FeCoNi<sub>2</sub> in #123 was studied in DFT (PBEsol), where its compression modulus equals 229 GPa.